r2SCAN+rVV10 predicts that Cl6IrRb [R-3m, No. 166] has an average atomic basin volume of rubidium from Bader analysis of 26.1 Å^3, an average atomic basin volume of iridium from Bader analysis of 13.5 Å^3 and an average atomic basin volume of chlorine from Bader analysis of 28.1 Å^3.
r2SCAN meta-GGA gives Nd4Re2O11 [P42/n] an average atomic basin volume of neodymium from Bader analysis of 16.2 Å^3, an average atomic basin volume of rhenium from Bader analysis of 9.8 Å^3 and an average atomic basin volume of oxygen from Bader analysis of 13.0 Å^3.
r2SCAN+rVV10 predicts that Br2CaIRb [P4mm, No. 99] has an average atomic basin volume of rubidium from Bader analysis of 32.0 Å^3, an average atomic basin volume of calcium from Bader analysis of 13.5 Å^3, an average atomic basin volume of iodine from Bader analysis of 58.0 Å^3 and an average atomic basin volume of bromine from Bader analysis of 43.1 Å^3.
r2SCAN+rVV10 gives CeNpS6Sr2 [P2_1/c, No. 14] an average atomic basin volume of strontium from Bader analysis of 19.3 Å^3, an average atomic basin volume of cerium from Bader analysis of 18.2 Å^3, an average atomic basin volume of neptunium from Bader analysis of 18.8 Å^3 and an average atomic basin volume of sulfur from Bader analysis of 31.1 Å^3.
r2SCAN meta-GGA predicts that PtTa2Ti [P4_2/mmc, No. 131] has an average atomic basin volume of titanium from Bader analysis of 11.1 Å^3, an average atomic basin volume of tantalum from Bader analysis of 15.9 Å^3 and an average atomic basin volume of platinum from Bader analysis of 24.2 Å^3.
r2SCAN meta-GGA predicts that B2GaMg2Ru5 [Pmc2_1, No. 26] has an average atomic basin volume of magnesium from Bader analysis of 5.2 Å^3, an average atomic basin volume of ruthenium from Bader analysis of 18.0 Å^3, an average atomic basin volume of gallium from Bader analysis of 12.2 Å^3 and an average atomic basin volume of boron from Bader analysis of 7.8 Å^3.
r2SCAN meta-GGA predicts that Cs3F9Hg2Sr [P-3m1, No. 164] has an average atomic basin volume of cesium from Bader analysis of 34.7 Å^3, an average atomic basin volume of strontium from Bader analysis of 16.2 Å^3, an average atomic basin volume of mercury from Bader analysis of 17.7 Å^3 and an average atomic basin volume of fluorine from Bader analysis of 16.1 Å^3.
r2SCAN meta-GGA gives In3Ir2Y3 [P-62m, No. 189] an average atomic basin volume of yttrium from Bader analysis of 15.3 Å^3, an average atomic basin volume of iridium from Bader analysis of 27.9 Å^3 and an average atomic basin volume of indium from Bader analysis of 27.1 Å^3.
r2SCAN meta-GGA gives PdSr2 [Pnma, No. 62] an average atomic basin volume of strontium from Bader analysis of 24.3 Å^3 and an average atomic basin volume of palladium from Bader analysis of 49.6 Å^3.
r2SCAN meta-GGA predicts that CoP2RuSr [I-4m2, No. 119] has an average atomic basin volume of strontium from Bader analysis of 18.4 Å^3, an average atomic basin volume of cobalt from Bader analysis of 12.0 Å^3, an average atomic basin volume of ruthenium from Bader analysis of 16.7 Å^3 and an average atomic basin volume of phosphorus from Bader analysis of 20.2 Å^3.
r2SCAN meta-GGA gives FePd6 [C2/m] an average atomic basin volume of iron from Bader analysis of 10.7 Å^3 and an average atomic basin volume of palladium from Bader analysis of 15.3 Å^3.
r2SCAN meta-GGA predicts that SrMnRhO6 [P312] has an average atomic basin volume of strontium from Bader analysis of 17.5 Å^3, an average atomic basin volume of manganese from Bader analysis of 6.5 Å^3, an average atomic basin volume of rhodium from Bader analysis of 9.9 Å^3 and an average atomic basin volume of oxygen from Bader analysis of 14.0 Å^3.
r2SCAN meta-GGA gives Ca2SrZn [P4mm, No. 99] an average atomic basin volume of strontium from Bader analysis of 26.7 Å^3, an average atomic basin volume of calcium from Bader analysis of 35.5 Å^3 and an average atomic basin volume of zinc from Bader analysis of 46.5 Å^3.
r2SCAN meta-GGA gives In4PdZr3 [P4/mmm, No. 123] an average atomic basin volume of zirconium from Bader analysis of 18.5 Å^3, an average atomic basin volume of palladium from Bader analysis of 18.7 Å^3 and an average atomic basin volume of indium from Bader analysis of 23.1 Å^3.
r2SCAN meta-GGA predicts that Tm(SeO3)Cl [Pnma] has an average atomic basin volume of thulium from Bader analysis of 12.5 Å^3, an average atomic basin volume of selenium from Bader analysis of 16.2 Å^3, an average atomic basin volume of chlorine from Bader analysis of 32.3 Å^3 and an average atomic basin volume of oxygen from Bader analysis of 15.4 Å^3.
r2SCAN+U gives Ca2Fe(PO4)2·4H2O [P-1, No. 2] an average atomic basin volume of calcium from Bader analysis of 12.0 Å^3, an average atomic basin volume of iron from Bader analysis of 9.9 Å^3, an average atomic basin volume of hydrogen from Bader analysis of 1.5 Å^3, an average atomic basin volume of phosphorus from Bader analysis of 2.8 Å^3 and an average atomic basin volume of oxygen from Bader analysis of 15.2 Å^3.